anatase TiO2 (No. 141), Cr_Ti defect, defect charge +2, total spin 1, approximate point group Cs by DD-PBE0 on HSE06 geometries (remark: a lower, rearranged state exists; the ground state is unsure) -> total chromium spin population 1.04 electrons, total oxygen spin population 0.97 electrons, total titanium spin population -0.01 electrons